Simulation summary

At the r²SCAN level, Sc3Ga2AlN6 (scandium gallium aluminum nitride) (Cm) (under 16 GPa) shows a mean electron effective mass of 0.69 m_e.

At the LAK level, AlTaO4 (aluminum tantalum oxide) (Cmmm) shows a formation energy of -3.24 eV/atom.

At the GGA-PBEsol level, Mg3B2O6 (Pnnm) (+1.5% biaxial strain in the (010) plane) shows a longest distance from Mg to its first shell of neighbours of 2.198 Å and a strain normal to the (010) plane of -0.840 %.

According to GGA-PBE, Al8P2As3Sb3 (P3m1) (under uniaxial strain of +2.4% in the [0001] direction) (remark: doubtful: the gap is so narrow that the bands may be inverted) has a hole mass (harmonic mean over directions) of 0.254 m_e.

At the RPBE level, the Ir-Cu-Al compound IrCuAl6 (P-6m2) (under 3 GPa) shows a volume of 15.5 Å³/atom.

According to rev-vdW-DF2, Pb5C4Ge (P3m1) has a density of 8.994 g/cm³, a mean distance to the nearest neighbour of 2.359 Å, a lattice constant a of 3.855 Å, a lattice constant c of 16.59 Å and a mean distance from the Pb site to its first shell of neighbours of 2.339 Å.

According to SevenNet-0 (machine-learned potential), Hg4SeTe2S (Aem2) (ε_biax = -0.75% in the (001) plane) has a volume of 32.7 Å³/atom.

According to PBE+D3, a two-dimensional crystal of BiSbSe3 has an electron affinity of 5.00 eV.